Simulation summary

Crystal	Symmetry	Case	Functional	Remark	Energy of substitution [eV]
WTiC₂	Pmm2	Zr_Ti defect, 1/8 substitution	HSE06	doubtful: the cell isn't fully relaxed	0.31